Calculated properties

Calculations on thermal ALD of Rh on Rh(211) from Rh(cod)Cp, then O2, then H2 (doses: 10 Pa for 2 s then 100 Pa for 10 s then 100 Pa for 10 s, with 5 s purges, cod: 1,5-cyclooctadiene) with a mean-field microkinetic model on RPBE//rev-vdW-DF2 (worse than guessing on published processes) (remark: this model missed its lab check; every site acts as a step edge in the model; the precursor already loosens a ligand as it lands; the model has no sink for the precursor's carbon, so any that stays limits growth; saturation is unsure, as dense layers rebuild the surface; etching; that may be false, as this functional puts deposition too far uphill; the outcome rests on a by-product's vapour pressure, which is very unsure; etching may be this functional's error) yield a net Rh growth per cycle at 400 °C of -1.9 atoms/nm².